Simulation summary

DFT (PBEsol) predicts that platinum vanadium silicide (PtVSi) [P6₃/mmc] (+0.75% biaxial strain in the (0001) plane) has a net spin moment of 0.1 Bohr magnetons per atom. r2SCAN+rVV10 gives zinc tin oxide (ZnSnO₂) [P4mm] a calculated smallest direct gap of 2.112 eV. DFT (PBE) gives indium silver oxide (InAgO) [F-43m] a lowest zone-center optical phonon frequency (negative if imaginary) of 94.45 cm^-1. MACE-MPA-0+D3(BJ) (machine-learned potential) predicts that Zr₃GeO₈ [C2/m] has an E_form of -3.1 eV atom⁻¹.